{"formula": "Ca4P2O", "sg": "#139", "case": "shear strain of +3.38% between the [001] and [110] directions", "xc": "DFT-PBEsol", "theoretical minimum direct energy gap [eV]": 1.375}